Relaxed structures from a DFT study of interstitial O near the interface of amorphous ZrO2 on amorphous Al2O3

They can include metastable forms and reference structures, such as a clean host or a free molecule. Learned potentials proposed many of the starting structures, and made any amorphous part.

A periodic cell (Al52O159Zr40, charge +1, net moment 1 μB), relaxed in HSE06:
251
Lattice="11 0 0 0 11 0 0 0 23.5601" pbc="T T T"
O 0.733 4.489 0.09
Zr 0.04 6.51 0.175
Zr 1.148 9.461 0.283
Zr 4.618 2.213 0.427
O 2.333 0.134 0.468
O 9.614 3.043 0.5
O 3.902 5.337 0.481
O 6.965 7.144 0.479
Zr 8.098 1.778 0.788
O 9.855 8.075 1.001
Zr 7.941 8.787 0.985
Zr 4.421 9.982 1.003
O 8.48 10.882 1.332
O 1.345 7.638 1.445
O 4.334 7.71 1.426
O 0.861 1.889 1.611
O 7.468 4.921 1.56
O 6.226 9.695 1.74
Zr 5.431 5.711 1.917
O 4.334 0.995 1.979
O 5.011 3.591 2.039
Zr 0.017 3.745 2.11
O 10.235 5.696 2.064
O 0.556 9.949 2.192
O 3.144 9.786 2.57
Zr 1.994 0.549 2.734
O 6.968 1.579 2.651
Zr 10.669 8.145 2.897
O 1.677 4.25 2.978
O 8.501 8.914 3.061
Zr 3.005 7.843 3.201
Zr 8.404 5.342 3.337
O 3.959 6.068 3.348
O 6.762 6.678 3.314
Zr 7.421 10.68 3.261
Zr 5.129 2.307 3.608
O 9.602 3.526 3.578
O 1.275 6.963 3.922
O 3.245 1.557 4.092
O 7.131 3.918 4.128
O 8.918 0.56 4.344
O 9.524 6.949 4.298
O 0.943 0.685 4.452
Zr 2.68 4.862 4.516
O 6.185 9.726 4.544
O 4.468 3.893 4.701
O 0.07 9.018 4.755
Zr 7.539 7.894 4.898
Zr 8.459 2.441 4.978
O 3.536 8.447 5
O 6.33 1.916 5.377
O 1.76 3.371 5.606
Zr 10.391 10.739 5.578
O 7.628 5.951 5.666
Zr 0.222 7.138 5.72
O 8.697 9.333 5.806
Zr 6.165 4.322 5.939
Zr 2.285 1.367 5.959
O 4.65 5.989 6.143
O 10.089 1.882 6.247
O 1.867 5.932 6.182
Zr 4.79 9.43 6.169
O 4.123 0.391 6.303
O 10.347 5.456 6.464
O 6.459 8.279 6.605
O 8.015 3.5 6.66
O 1.257 10.82 6.788
O 4.878 3.26 7.234
Zr 0.793 4.129 7.245
O 4.191 5.882 7.343
O 0.88 8.119 7.425
Zr 5.687 1.359 7.503
O 7.725 0.785 7.578
Zr 8.571 5.403 7.589
O 9.87 10.523 7.629
Zr 7.841 9.53 7.667
O 1.676 2.328 7.892
O 6.564 5.162 7.907
O 8.871 7.511 7.978
O 3.679 8.785 7.976
O 5.815 10.283 7.973
Zr 2.523 7.125 8.072
Zr 9.437 1.663 8.21
O 10.079 3.752 8.408
Zr 0.64 10 8.536
O 1.565 5.346 8.617
O 3.993 0.968 8.943
Zr 5.143 4.291 9.011
O 6.148 2.433 9.237
O 10.996 0.825 9.495
O 8.627 5.567 9.63
O 8.404 9.492 9.636
Zr 4.308 10.027 9.591
O 4.176 6.047 9.727
Zr 2.262 1.791 9.808
O 3.282 3.627 9.8
O 2.158 10.449 9.86
Zr 9.388 7.505 10.006
O 8.946 2.223 10.114
O 2.123 7.371 10.069
O 0.011 8.771 10.066
O 5.801 8.533 10.226
Zr 9.644 4.091 10.636
Zr 2.231 5.279 10.552
O 0.882 3.733 10.687
O 5.766 10.985 10.775
Zr 5.569 1.949 11.114
O 5.655 4.081 11.078
O 10.6 6.109 11.14
Zr 4.63 7.264 11.244
Zr 7.266 9.715 11.27
O 3.596 9.025 11.42
Zr 10.172 0.895 11.46
O 3.663 1.639 11.481
Zr 1.501 8.959 11.576
O 8.405 7.925 11.668
O 1.265 1.446 11.777
O 8.214 0.413 11.971
O 8.309 4.482 12.196
O 3.192 6.042 12.231
O 10.18 2.751 12.265
Al 6.592 4.8 12.317
O 6.239 6.548 12.283
O 10.95 10.139 12.296
Al 0.881 3.183 12.402
Al 2.712 1.231 12.938
O 6.447 2.15 12.937
Al 10.765 6.299 12.897
O 1.111 7.502 13.036
O 0.687 4.808 13.235
Al 7.571 7.393 13.196
O 6.917 9.13 13.223
O 2.106 10.472 13.411
Al 8.106 1.389 13.54
O 2.218 2.92 13.561
O 9.112 6.365 13.739
O 4.231 0.66 13.835
O 9.819 0.774 13.859
Al 2.72 6.649 13.853
O 6.639 4.629 14.079
Al 0.312 10.699 14.065
Al 8.428 4.586 14.178
O 3.57 8.218 14.16
Al 5.605 1.562 14.4
O 8.655 2.85 14.478
Al 3.574 10.04 14.453
O 7.013 0.508 14.73
O 4.38 5.883 14.661
Al 1.518 4.102 14.859
O 6.773 7.326 14.944
Al 6.84 9.742 14.882
O 0.857 1.214 15.074
Al 10.225 2.138 15.1
Al 4.914 7.546 15.206
Al 5.399 4.633 15.315
O 1.937 5.851 15.276
O 10.809 9.659 15.404
O 10.826 3.852 15.506
O 5.174 9.521 15.476
O 5.206 2.83 15.576
O 8.223 9.193 15.834
O 8.432 5.225 15.991
O 3.054 10.812 15.971
Al 8.21 7.318 16.094
Al 2.174 1.347 16.231
O 2.373 3.2 16.18
O 9.979 7.096 16.403
O 9.64 1.23 16.502
Al 9.327 10.432 16.541
Al 10.233 5.199 16.636
Al 0.05 8.471 16.693
O 4.317 7.357 16.86
Al 2.236 6.256 17.015
O 5.84 4.895 17.065
Al 4.34 10.308 17.184
Al 5.491 2.409 17.339
O 1.618 7.93 17.349
O 5.292 0.734 17.495
Al 7.624 4.675 17.519
O 7.233 2.861 17.552
O 0.691 5.527 17.581
Al 8.503 1.669 17.739
O 7.362 7.141 17.676
O 10.344 9.707 17.821
O 8.011 10.993 17.787
O 2.435 1.544 17.939
Al 2.502 3.385 17.97
Al 5.62 7.614 17.993
O 9.557 4.369 18.119
O 3.158 5.179 18.085
O 5.527 9.336 18.2
O 2.969 10.07 18.405
O 4.362 3.159 18.567
Al 4.864 4.971 18.614
Al 2.117 8.663 18.884
Al 6.872 10.251 18.859
O 1.134 3.554 19.142
O 9.132 2.033 19.314
Al 0.112 5.057 19.251
O 7.601 5.118 19.269
O 5.299 6.565 19.339
Al 2.648 0.509 19.439
Al 8.033 6.957 19.433
Al 10.665 10.37 19.43
O 7.676 8.856 19.64
O 0.827 0.622 19.745
O 9.758 6.828 19.67
Al 8.785 3.811 19.762
O 0.66 8.977 19.851
O 3.015 7.906 20.179
O 6.677 0.408 20.264
O 1.098 6.205 20.266
Al 0.95 2.301 20.37
O 5.307 4.402 20.414
O 2.707 1.998 20.467
Al 3.934 3.208 20.574
Al 0.007 7.548 20.631
O 9.42 10.764 20.588
Al 8.245 1.251 20.693
O 10.22 4.2 20.738
O 3.713 10.639 20.761
O 7.792 2.993 21.014
Al 2.688 6.298 21.028
Al 5.776 6.037 21.093
O 7.277 6.979 21.132
Al 7.225 8.712 21.328
Al 3.957 8.896 21.332
Al 5.252 0.282 21.428
O 2.964 4.527 21.361
O 5.018 2.208 21.598
O 5.644 9.366 21.649
Al 6.347 3.421 21.809
O 4.389 6.923 21.866
O 0.423 2.383 22.083
O 0.112 8.055 22.341
Al 9.467 10.61 22.342
O 8.427 1.01 22.482
Al 10.332 3.827 22.534
O 6.439 5.03 22.495
O 8.338 9.267 22.575
O 2.049 6.383 22.773
O 9.413 5.474 22.934
O 3.171 8.869 23.035
O 0.031 10.911 23.037
Al 2.521 4.536 23.129
O 5.104 0.332 23.216
Al 1.273 1.515 23.44
O 2.761 2.765 23.443
O 6.548 2.684 23.501
Al 7.74 5.648 23.49
Al 3.577 7.056 23.494

A periodic cell (Al52O159Zr40, charge +1, net moment 1 μB), relaxed in HSE06:
251
Lattice="11 0 0 0 11 0 0 0 23.5601" pbc="T T T"
O 0.743 4.492 0.104
Zr 0.052 6.514 0.179
Zr 1.146 9.461 0.296
Zr 4.623 2.207 0.424
O 2.33 0.135 0.478
O 9.621 3.049 0.505
O 3.914 5.334 0.476
O 6.993 7.151 0.472
Zr 8.109 1.787 0.79
O 9.889 8.105 1
Zr 7.96 8.793 0.984
Zr 4.432 9.977 1.005
O 8.493 10.89 1.333
O 4.349 7.707 1.421
O 1.365 7.632 1.464
O 0.87 1.899 1.622
O 7.476 4.919 1.558
O 6.243 9.696 1.734
Zr 5.434 5.698 1.914
O 4.347 0.986 1.978
O 5.018 3.578 2.037
Zr 0.046 3.76 2.134
O 10.244 5.721 2.073
O 0.564 9.946 2.209
O 3.15 9.778 2.566
Zr 1.99 0.542 2.738
O 6.981 1.584 2.662
Zr 10.676 8.133 2.911
O 1.677 4.269 3.024
O 8.515 8.913 3.063
Zr 3.013 7.834 3.191
Zr 8.407 5.348 3.334
O 3.961 6.053 3.325
O 6.771 6.683 3.309
Zr 7.436 10.684 3.26
Zr 5.129 2.288 3.602
O 9.609 3.54 3.588
O 1.291 6.96 3.961
O 3.24 1.54 4.09
O 7.138 3.934 4.136
O 9.525 6.95 4.314
O 8.922 0.574 4.353
O 0.936 0.696 4.458
O 6.187 9.752 4.54
Zr 2.712 4.883 4.572
O 4.471 3.854 4.689
O 0.072 9.017 4.769
Zr 7.54 7.906 4.896
Zr 8.461 2.456 4.986
O 3.564 8.444 4.986
O 6.327 1.94 5.398
O 1.769 3.388 5.635
Zr 10.393 10.745 5.582
O 7.606 5.972 5.682
Zr 0.223 7.143 5.742
O 8.7 9.347 5.803
Zr 6.149 4.33 5.939
Zr 2.281 1.38 5.958
O 4.498 5.878 5.962
O 1.881 5.937 6.246
Zr 4.782 9.445 6.179
O 4.128 0.41 6.297
O 10.085 1.897 6.257
O 10.339 5.463 6.479
O 6.47 8.321 6.599
O 8 3.521 6.667
O 1.263 10.833 6.793
O 4.407 6.564 7.042
O 4.849 3.289 7.26
Zr 0.782 4.143 7.273
O 0.89 8.12 7.439
Zr 5.684 1.366 7.5
O 7.731 0.789 7.577
Zr 8.543 5.418 7.584
O 9.884 10.521 7.634
Zr 7.846 9.549 7.664
O 1.649 2.34 7.911
O 6.507 5.181 7.896
O 8.871 7.519 7.973
O 3.595 8.888 7.99
O 5.807 10.305 7.976
Zr 2.555 7.13 8.054
Zr 9.447 1.659 8.221
O 10.066 3.755 8.42
Zr 0.661 9.998 8.539
O 1.507 5.408 8.647
O 3.975 0.992 8.933
Zr 5.17 4.246 9.05
O 6.158 2.408 9.258
O 10.989 0.819 9.508
O 8.602 5.573 9.624
O 4.159 6.029 9.579
O 8.414 9.499 9.638
Zr 4.283 10.067 9.594
Zr 2.24 1.8 9.819
O 3.272 3.635 9.798
O 2.148 10.479 9.893
Zr 9.393 7.508 9.997
O 8.939 2.22 10.118
O 2.244 7.396 10.122
O 0.045 8.742 10.06
O 5.783 8.541 10.189
Zr 2.224 5.269 10.543
Zr 9.626 4.096 10.634
O 0.879 3.723 10.683
O 5.763 10.986 10.778
O 5.633 4.069 11.1
O 10.593 6.1 11.132
Zr 4.566 7.279 11.144
Zr 5.575 1.933 11.151
Zr 7.256 9.707 11.26
O 3.617 9.064 11.446
Zr 10.157 0.898 11.469
O 3.661 1.638 11.485
O 8.387 7.912 11.649
Zr 1.516 8.974 11.59
O 1.253 1.451 11.791
O 8.198 0.413 11.973
O 8.278 4.491 12.182
O 3.218 6.014 12.214
O 6.186 6.573 12.246
O 10.168 2.764 12.264
Al 6.563 4.837 12.315
O 10.939 10.138 12.294
Al 0.871 3.188 12.404
Al 2.705 1.236 12.944
Al 10.762 6.301 12.89
O 6.44 2.143 12.964
O 1.12 7.492 13.018
O 0.683 4.811 13.231
Al 7.541 7.392 13.175
O 6.927 9.137 13.217
O 2.099 10.471 13.408
Al 8.096 1.384 13.55
O 2.214 2.926 13.562
O 9.101 6.366 13.726
O 4.222 0.662 13.843
Al 2.735 6.632 13.838
O 9.815 0.78 13.853
O 6.629 4.648 14.073
Al 0.305 10.701 14.062
Al 8.417 4.589 14.165
O 3.55 8.214 14.169
Al 5.598 1.55 14.425
O 8.648 2.854 14.475
Al 3.565 10.034 14.452
O 7.012 0.5 14.744
O 4.375 5.883 14.662
Al 1.517 4.102 14.859
O 6.765 7.333 14.933
Al 6.839 9.731 14.881
O 0.853 1.214 15.07
Al 10.22 2.142 15.098
Al 4.904 7.55 15.202
Al 5.396 4.636 15.316
O 1.938 5.848 15.269
O 10.803 9.66 15.401
O 10.824 3.852 15.503
O 5.168 9.519 15.469
O 5.205 2.837 15.578
O 8.221 9.188 15.838
O 8.428 5.228 15.984
O 3.043 10.803 15.971
Al 8.209 7.312 16.083
Al 2.17 1.343 16.232
O 2.369 3.196 16.18
O 9.98 7.095 16.395
O 9.634 1.23 16.496
Al 9.323 10.43 16.541
Al 10.231 5.2 16.631
Al 0.049 8.472 16.689
O 4.32 7.36 16.86
Al 2.233 6.255 17.009
O 5.839 4.896 17.065
Al 4.338 10.307 17.18
Al 5.489 2.416 17.34
O 1.617 7.929 17.347
O 5.282 0.741 17.468
Al 7.624 4.678 17.517
O 7.232 2.862 17.553
O 0.69 5.526 17.578
Al 8.502 1.67 17.738
O 7.366 7.139 17.671
O 10.345 9.709 17.819
O 8.011 10.993 17.788
O 2.432 1.542 17.94
Al 2.5 3.384 17.969
Al 5.624 7.617 17.99
O 9.554 4.37 18.114
O 3.157 5.179 18.08
O 5.534 9.34 18.195
O 2.973 10.068 18.406
O 4.36 3.16 18.569
Al 4.862 4.974 18.614
Al 2.119 8.661 18.882
Al 6.882 10.244 18.863
O 1.133 3.554 19.143
O 9.134 2.033 19.311
Al 0.112 5.06 19.25
O 7.603 5.118 19.269
O 5.302 6.568 19.337
Al 2.648 0.508 19.44
Al 8.038 6.954 19.43
Al 10.667 10.371 19.429
O 7.685 8.851 19.641
O 0.828 0.622 19.749
O 9.765 6.822 19.668
Al 8.787 3.811 19.762
O 0.661 8.975 19.848
O 3.016 7.907 20.18
O 6.68 0.407 20.261
O 1.103 6.203 20.267
Al 0.952 2.303 20.373
O 5.308 4.404 20.415
O 2.709 1.999 20.466
Al 3.937 3.208 20.573
Al 0.012 7.546 20.631
O 9.423 10.766 20.587
Al 8.248 1.252 20.692
O 10.221 4.198 20.74
O 3.715 10.639 20.761
O 7.789 2.992 21.007
Al 2.691 6.298 21.03
Al 5.781 6.038 21.091
O 7.283 6.977 21.131
Al 7.231 8.709 21.33
Al 3.959 8.897 21.333
Al 5.255 0.28 21.425
O 2.965 4.527 21.362
O 5.021 2.208 21.597
O 5.649 9.364 21.642
Al 6.349 3.421 21.81
O 4.394 6.923 21.865
O 0.43 2.386 22.088
O 0.123 8.052 22.341
Al 9.473 10.616 22.341
O 8.434 1.017 22.482
Al 10.34 3.829 22.542
O 6.447 5.031 22.495
O 8.345 9.271 22.573
O 2.056 6.382 22.776
O 9.427 5.479 22.938
O 3.174 8.869 23.038
O 0.035 10.912 23.043
Al 2.528 4.535 23.13
O 5.104 0.327 23.212
Al 1.276 1.519 23.448
O 2.767 2.764 23.445
O 6.553 2.682 23.5
Al 7.751 5.648 23.488
Al 3.585 7.057 23.492

A periodic cell (Al52O159Zr40), relaxed in HSE06:
251
Lattice="11 0 0 0 11 0 0 0 23.5601" pbc="T T T"
O 0.729 4.513 0.136
Zr 0.024 6.54 0.224
Zr 1.143 9.492 0.347
Zr 4.638 2.227 0.427
O 2.311 0.165 0.47
O 9.619 3.061 0.529
O 3.874 5.36 0.491
O 6.982 7.201 0.508
Zr 8.114 1.759 0.785
O 9.878 8.135 1.049
Zr 4.449 9.993 1.01
Zr 7.937 8.879 1.053
O 8.525 10.893 1.347
O 1.391 7.642 1.488
O 4.322 7.713 1.451
O 0.887 1.94 1.644
O 7.438 4.958 1.59
O 6.23 9.779 1.794
Zr 5.389 5.723 1.927
O 4.289 1.006 1.97
O 4.999 3.604 2.027
O 10.206 5.725 2.098
Zr 0.006 3.786 2.18
O 0.556 9.97 2.261
O 6.903 1.558 2.491
O 3.108 9.772 2.494
Zr 2.033 0.586 2.741
Zr 10.626 8.2 2.965
O 1.623 4.297 3.101
O 8.448 8.967 3.106
Zr 2.951 7.862 3.218
Zr 8.339 5.333 3.38
O 3.912 6.061 3.352
O 6.674 6.667 3.371
Zr 7.39 10.779 3.456
Zr 5.196 2.29 3.583
O 9.53 3.586 3.616
O 1.208 7.138 3.972
O 3.305 1.52 4.111
O 9.067 0.71 4.16
O 6.995 3.9 4.197
O 9.432 6.971 4.32
O 0.988 0.717 4.465
O 6.03 9.535 4.48
Zr 2.763 4.831 4.62
O 4.488 3.81 4.729
Zr 7.481 7.939 4.866
O 10.893 9.032 4.873
O 6.55 1.371 5.017
Zr 8.37 2.48 5.013
O 3.081 9.107 4.965
O 3.596 7.828 5.437
Zr 10.381 10.845 5.528
O 1.802 3.326 5.665
O 7.57 5.982 5.69
O 8.466 9.646 5.669
Zr 0.129 7.146 5.806
Zr 2.359 1.356 5.975
Zr 5.941 4.668 6
O 1.712 5.84 6.09
Zr 4.834 9.459 6.218
O 10.01 1.908 6.278
O 4.205 0.446 6.355
O 10.275 5.386 6.443
O 4.226 5.729 6.546
O 6.508 8.27 6.639
O 7.791 3.515 6.671
O 1.286 10.868 6.792
O 4.995 3.2 7.211
Zr 0.773 4.131 7.244
O 1.087 8.039 7.359
Zr 5.771 1.353 7.577
Zr 8.519 5.342 7.567
Zr 2.954 6.864 7.609
Zr 7.888 9.537 7.629
O 9.942 10.416 7.576
O 7.787 0.765 7.691
O 1.62 2.328 7.938
O 9.005 7.521 7.856
O 5.845 10.267 7.94
O 6.482 5.277 7.983
O 3.744 8.736 7.971
Zr 9.549 1.585 8.265
O 10.05 3.724 8.406
Zr 0.751 9.829 8.435
O 1.629 5.453 8.509
O 4.043 0.981 8.949
Zr 5.132 4.228 9.023
O 6.195 2.422 9.287
O 0.009 0.712 9.515
O 4.135 6.065 9.454
O 8.645 5.579 9.586
O 8.436 9.447 9.618
Zr 4.316 10.015 9.574
Zr 2.268 1.762 9.792
O 3.261 3.627 9.753
O 2.2 10.413 9.8
Zr 9.425 7.497 9.955
O 0.083 8.685 10.028
O 8.981 2.186 10.12
O 5.783 8.513 10.193
O 2.31 7.392 10.333
Zr 2.194 5.331 10.467
Zr 9.633 4.075 10.623
O 0.863 3.756 10.655
O 5.802 10.974 10.729
Zr 5.587 1.916 11.149
O 5.606 4.068 11.074
O 10.62 6.087 11.116
Zr 4.488 7.278 11.113
Zr 7.274 9.672 11.237
Zr 10.188 0.861 11.457
O 3.678 1.632 11.481
O 3.668 9.12 11.465
O 8.404 7.876 11.62
Zr 1.559 8.938 11.568
O 1.282 1.448 11.749
O 8.216 0.385 11.959
O 8.261 4.475 12.146
O 3.257 5.901 12.213
O 6.164 6.573 12.229
O 10.19 2.744 12.252
Al 6.541 4.843 12.284
O 10.951 10.111 12.288
Al 0.889 3.194 12.372
Al 2.716 1.227 12.934
Al 10.779 6.288 12.878
O 6.454 2.125 12.957
O 1.144 7.464 13.029
Al 7.54 7.368 13.142
O 0.671 4.79 13.242
O 6.96 9.121 13.201
O 2.106 10.475 13.412
Al 8.111 1.361 13.528
O 2.202 2.901 13.559
O 9.105 6.339 13.704
O 4.233 0.654 13.841
Al 2.751 6.587 13.813
O 9.824 0.761 13.852
O 6.63 4.638 14.048
Al 8.416 4.575 14.134
O 3.559 8.19 14.145
Al 0.311 10.678 14.056
Al 5.614 1.536 14.421
Al 3.573 10.02 14.44
O 8.657 2.842 14.452
O 7.026 0.482 14.732
O 4.384 5.87 14.671
Al 1.511 4.081 14.854
O 6.771 7.324 14.92
Al 6.85 9.711 14.863
O 0.849 1.194 15.084
Al 10.223 2.126 15.09
Al 4.908 7.54 15.19
Al 5.411 4.627 15.307
O 1.947 5.824 15.264
O 5.175 9.507 15.448
O 10.803 9.646 15.401
O 10.826 3.83 15.518
O 5.222 2.831 15.569
O 8.221 9.179 15.843
O 8.425 5.215 15.977
O 3.047 10.787 15.966
Al 8.206 7.303 16.077
Al 2.173 1.329 16.231
O 2.375 3.181 16.179
O 9.977 7.084 16.391
O 9.623 1.223 16.491
Al 9.321 10.423 16.541
Al 10.228 5.185 16.627
Al 0.046 8.461 16.689
O 4.327 7.366 16.853
Al 2.226 6.243 17
O 5.841 4.888 17.064
Al 4.336 10.303 17.178
Al 5.489 2.418 17.336
O 1.615 7.92 17.348
O 5.272 0.744 17.449
Al 7.626 4.673 17.518
O 7.234 2.856 17.557
O 0.684 5.521 17.576
Al 8.502 1.663 17.743
O 7.365 7.138 17.67
O 10.348 9.705 17.82
O 8.013 10.986 17.798
O 2.429 1.535 17.942
Al 2.498 3.377 17.97
Al 5.625 7.619 17.987
O 9.55 4.369 18.118
O 3.155 5.176 18.075
O 5.536 9.344 18.191
O 2.966 10.065 18.409
O 4.361 3.161 18.57
Al 4.86 4.977 18.616
Al 2.113 8.655 18.886
Al 6.885 10.235 18.874
O 1.126 3.555 19.147
O 9.141 2.032 19.314
Al 0.107 5.065 19.255
O 7.598 5.118 19.268
O 5.299 6.574 19.338
Al 2.643 0.509 19.446
Al 8.027 6.952 19.441
Al 10.666 10.367 19.435
O 9.755 6.826 19.678
O 7.672 8.843 19.659
O 0.824 0.624 19.76
Al 8.784 3.813 19.767
O 0.656 8.97 19.856
O 3.014 7.913 20.187
O 6.674 0.409 20.256
O 1.097 6.213 20.262
Al 0.946 2.308 20.386
O 5.295 4.419 20.423
O 2.704 2.007 20.466
Al 3.927 3.221 20.587
O 9.417 10.753 20.587
Al 8.245 1.25 20.69
Al 10.998 7.547 20.652
O 10.211 4.209 20.755
O 3.712 10.647 20.762
O 7.774 2.992 20.993
Al 2.677 6.311 21.044
Al 5.761 6.05 21.108
O 7.271 6.974 21.142
Al 3.948 8.906 21.347
Al 5.252 0.291 21.426
O 2.951 4.539 21.371
Al 7.225 8.704 21.358
O 5.019 2.219 21.593
O 5.64 9.369 21.648
Al 6.352 3.435 21.82
O 4.376 6.933 21.883
O 0.429 2.408 22.103
Al 9.465 10.602 22.348
O 0.088 8.053 22.361
O 8.431 1.011 22.467
O 6.434 5.049 22.513
Al 10.328 3.85 22.572
O 8.329 9.274 22.598
O 2.028 6.399 22.777
O 9.405 5.498 22.966
O 3.166 8.884 23.046
Al 2.506 4.553 23.143
O 0.02 10.909 23.057
O 5.107 0.343 23.21
O 2.773 2.787 23.447
Al 1.278 1.559 23.469
O 6.559 2.695 23.484
Al 7.726 5.694 23.518
Al 3.545 7.081 23.515
